Calculated properties

When the cleavage of the Zn–O bond in the Zn(OH)(H₂O)₂–OSn(OH)₃ cluster (a model of In, Ga, Zn or Sn oxide, e.g. IGZO or ITO) by aqueous HF₂⁻ (3 extra explicit H2O, [etchant] = 1 M, incoming ligand coordinates to the metal first) is calculated with r²SCAN-D4/SMD//B3LYP-D4 (remark: this method missed its lab check; the change with temperature is unreliable; the metal has fewer neighbors than in many solids, so may react far more easily than its film; the metal may hold too few waters; ωB97M-V's barriers on metals are below measured ones; forms with a further bridge, which can be much lower, were left out), the common logarithm of the transition-state theory (TST) rate per bond per second in 1 molar etchant at 80 °C is 7.2.
When HF-mediated Si–N bond cleavage in the Si(NH₂)₂(OH)-NHSiH₃ cluster model of SiN_x in water (6 additional explicit water molecules, 1 M etchant, associative mechanism) is calculated with LC-ωPBE-D3(BJ)/SMD//B3LYP-D4 (remark: this method missed its lab check; the change with temperature is unreliable; probably overstates the barrier, as another protonated group would leave first; ωB97M-V's Si-N barriers are far below those from measured etch rates), the common logarithm of the transition-state theory (TST) rate per bond per second in 1 molar etchant at 80 °C is 7.0.
When the Si–O bond-breaking reaction of the OH⁻ anion with the silylated oxide or low-κ film model cluster Si(CH₂Cl)(CH₃)₂-OSiH₃ in water (3 additional explicit water molecules, 1 M etchant, associative mechanism) is calculated with LC-ωPBE-D3(BJ)/SMD//B3LYP-D4 (remark: this method missed its lab check; the change with temperature is unreliable), the common logarithm of the transition-state theory (TST) rate per bond per second in 1 molar etchant at 80 °C is 0.3.
We ran LC-ωPBE-D3(BJ)/SMD//B3LYP-D4 on the wet-etch reaction in which aqueous NH₂O⁻ breaks the Si-Si bond of silicon modeled as a SiH(SiH₃)(OH)-SiH₃ cluster (3 additional explicit water molecules, 1 M etchant, associative mechanism) (remark: this method missed its lab check; the change with temperature is unreliable) and found that its common logarithm of the transition-state theory (TST) rate per bond per second in 1 molar etchant at 80 °C is 5.9.